Computed values

the reaction Hf(N(CH3)2)(NH3)(Cp)* → Hf(HN(CH3)2)(NH2)(Cp)* on Hf/N-terminated HfN(100) was studied in RPBE//rev-vdW-DF2 (remark: only an estimate, as no saddle converged), where its activation barrier relative to the adsorbed reactant equals 1.07 eV.